Simulation summary

Formula & Space group & Theory & Result \\
\hline
CaSn2O4 & Imma & r²SCAN & per-atom electron population of the occupied Sn(5s) states 1.1; tin 5s band centre (filled states only, valence band top at zero) -5.64 eV; per-atom electron population of the occupied Sn(5p) states 1.0; tin 5p band centre (filled states only, valence band top at zero) -4.34 eV; per-atom electron population of the occupied O(2p) states 5.1; oxygen 2p band centre (filled states only, valence band top at zero) -3.64 eV \\
Ba5Ti4MoO15 & Cmmm, No. 65 & r2SCAN+U & per-atom electron population of the occupied Ba(5p) states 5.9; band center ε_5p − E_F of occupied Ba states -11.63 eV; per-atom electron population of the occupied Ti(3d) states 1.9; band center ε_3d − E_F of occupied Ti states -4.39 eV; per-atom electron population of the occupied Mo(4d) states 3.8; band center ε_4d − E_F of occupied Mo states -4.23 eV \\
LaZrIr2Zn & I-4m2, No. 119 & r²SCAN & per-atom electron population of the occupied Ir(5d) states 8.1; band center ε_5d − E_F of occupied Ir states -2.72 eV; per-atom electron population of the occupied Zn(3d) states 9.9; band center ε_3d − E_F of occupied Zn states -7.12 eV \\
MoCrB2 & I41md & r²SCAN & per-atom electron population of the occupied Mo(4d) states 5.1; band center ε_4d − E_F of occupied Mo states -3.79 eV; per-atom electron population of the occupied Cr(3d) states 5.1; band center ε_3d − E_F of occupied Cr states -2.70 eV; per-atom electron population of the occupied B(2p) states 2.5; band center ε_2p − E_F of occupied B states -5.27 eV \\
C9H7NO4 & P21, No. 4 & r2SCAN+rVV10 & per-atom electron population of the occupied N(2p) states 1.9; nitrogen 2p band centre (filled states only, valence band top at zero) -7.67 eV \\
ScCl & R-3m & r2SCAN+rVV10 & per-atom electron population of the occupied Sc(3d) states 1.7; band center ε_3d − E_F of occupied Sc states -2.14 eV; per-atom electron population of the occupied Cl(3p) states 5.4; band center ε_3p − E_F of occupied Cl states -5.86 eV \\
BaPd8As4 & I4/m & r²SCAN & per-atom electron population of the occupied As(4p) states 3.6; band center ε_4p − E_F of occupied As states -4.35 eV \\
Y8PtZn2 & C2/m & r²SCAN & per-atom electron population of the occupied Y(4d) states 2.2; band center ε_4d − E_F of occupied Y states -1.44 eV; per-atom electron population of the occupied Pt(5d) states 8.9; band center ε_5d − E_F of occupied Pt states -3.80 eV; per-atom electron population of the occupied Zn(3d) states 9.9; band center ε_3d − E_F of occupied Zn states -7.27 eV \\
La3Al2CrO9 & P-3m1, No. 164 & r2SCAN+U & per-atom electron population of the occupied Cr(3d) states 4.1; chromium 3d band centre (filled states only, valence band top at zero) -2.33 eV; per-atom electron population of the occupied O(2p) states 5.0; oxygen 2p band centre (filled states only, valence band top at zero) -3.26 eV \\
C17H16N4O2 & P-1, No. 2 & r2SCAN+rVV10 & per-atom electron population of the occupied N(2p) states 3.8; nitrogen 2p band centre (filled states only, valence band top at zero) -3.92 eV \\
KNa2BiCl6 & R3, No. 146 & r2SCAN+rVV10 & per-atom electron population of the occupied K(3p) states 6.0; potassium 3p band centre (filled states only, valence band top at zero) -11.34 eV; per-atom electron population of the occupied Bi(6s) states 2.0; bismuth 6s band centre (filled states only, valence band top at zero) -8.59 eV; per-atom electron population of the occupied Bi(6p) states 1.8; per-atom electron population of the occupied Cl(3p) states 5.6 \\
Ag2GeO2F2 & C2/m & r²SCAN & per-atom electron population of the occupied Ag(4d) states 9.9; silver 4d band centre (filled states only, valence band top at zero) -1.64 eV; per-atom electron population of the occupied Ge(4s) states 0.6; germanium 4s band centre (filled states only, valence band top at zero) -7.98 eV; per-atom electron population of the occupied Ge(4p) states 0.9; germanium 4p band centre (filled states only, valence band top at zero) -5.09 eV \\
Sc8AgGa2 & C2/m, No. 12 & r²SCAN & per-atom electron population of the occupied Ga(4p) states 2.9; band center ε_4p − E_F of occupied Ga states -2.03 eV \\
La2Ti2O7 & C2/m, No. 12 & r²SCAN & per-atom electron population of the occupied La(5d) states 1.1; lanthanum 5d band centre (filled states only, valence band top at zero) -2.05 eV; per-atom electron population of the occupied La(4f) states 0.2; lanthanum 4f band centre (filled states only, valence band top at zero) -1.15 eV; per-atom electron population of the occupied Ti(3d) states 2.0; titanium 3d band centre (filled states only, valence band top at zero) -2.22 eV \\
C24H16Br4Cu2FeN8 & P-1 & r2SCAN+rVV10 & per-atom electron population of the occupied N(2p) states 3.4; nitrogen 2p band centre (filled states only, valence band top at zero) -5.21 eV; per-atom electron population of the occupied H(1s) states 0.6; hydrogen 1s band centre (filled states only, valence band top at zero) -7.02 eV; per-atom electron population of the occupied Br(4p) states 4.9; bromine 4p band centre (filled states only, valence band top at zero) -3.92 eV \\
βII-Li2FeSiO4 & - & r2SCAN+U & per-atom electron population of the occupied Fe(3d) states 6.2; iron 3d band centre (filled states only, valence band top at zero) -3.29 eV; per-atom electron population of the occupied Si(3p) states 0.9; silicon 3p band centre (filled states only, valence band top at zero) -5.62 eV; per-atom electron population of the occupied O(2p) states 5.3; oxygen 2p band centre (filled states only, valence band top at zero) -4.04 eV \\